Q: What does DFT (PBE) give for Si7Ge (R3)?
A: The volume is 19 Å³/atom.

Task: estimate the DFT (PBEsol) result for VCo2Sn(110) (Fm-3m) (t_film = 4.2 Å).
Answer: mean distance to the nearest neighbour 2.339 Å, distance between the film's outermost nuclei 2.856 Å and shortest distance between two atoms 2.236 Å

Q: What does MACE-MPA-0 (machine-learned potential) give for HfSnS4 (Imma)?
A: The shear modulus (Hill average) is 23.74 GPa, the Young's modulus (Hill average) is 60.04 GPa, the Poisson's ratio (Hill average) is 0.265, the longitudinal speed of sound in a polycrystal is 3.882 km/s, the transverse speed of sound in a polycrystal is 2.197 km/s and the elastic Debye temperature is 252.4 K.

Q: What does BLYP give for BaSrMgWO6 (F-43m)?
A: The bulk modulus is 119 GPa.

Q: What does PET-OMAD-S (machine-learned potential) give for the (110) surface of TiZrC2 (P4/mmm) (20.5 Å film)?
A: The surface energy is 1.7 J/m2.

Task: estimate the DFT (PBE) result for RuZnB4(110) (Pmm2) (t_film = 9.8 Å).
Answer: density of states within about 0.2 eV of the Fermi level 0.252 states/eV per atom

Task: estimate the rVV10 result for a two-dimensional structure of PbBr2 (lead(II) bromide) (P6_3mc) (3 monolayers) (remark: doubtful).
Answer: hole mass (harmonic mean over directions) 2.399 m_e

Q: What does DFT (PBE) give for orthorhombic molybdenum digermanide(100) (t_film = 9.5 Å)?
A: The density of states within about 0.2 eV of the Fermi level is 0.573 states/eV per atom.